First-principles data

crystal	symmetry	system	method	remark	result
RhCo₃(1 1 0) surface	P4/mmm	7.2 Å film	DFT (LDA)	doubtful: it includes the strain energy of another functional's geometry	γ_surf 3.2 J m-2
PtPd₃Se₈	C2/m	two-dimensional (2D) nanosheet, 2 layers	rVV10	-	computed energy gap 0.0 eV
RuPt₅(1 1 0) surface	P4/mmm	3.9 Å film	hybrid DFT (HSE06)	doubtful	DOS within ~0.2 eV of E_F 0.659 states/eV per atom
KCl2	C2/m	-	PBEsol+D3(BJ)	doubtful: it includes the strain energy of another functional's geometry	heat of formation -1.5 eV atom⁻¹
AgCd₂GaSe₄(0 1 0) surface	Cm	8.4 Å film	hybrid DFT (HSE06)	-	mean NN distance 2.479 angstrom; slab thickness between the outermost nuclei 7.470 angstrom; shortest interatomic contact 2.318 angstrom
Ga6Al2P5As3	Pm	neutral P interstitial, 32-atom cell	TM	-	computed maximum bandgap in the neighbourhood of the Fermi energy 0.259 eV; computed ε(lowest unoccupied) − ε(highest occupied) 0.000 eV
Nb₂MnFe₂Al	Cmcm	-	DFT (PBEsol)	-	magnetic moment 0.6 Bohr magnetons per atom
Pd₂CuAl₄	P4/mmm	-	HISS	-	DOS within ~0.4 eV of E_F 0.247 states/eV per atom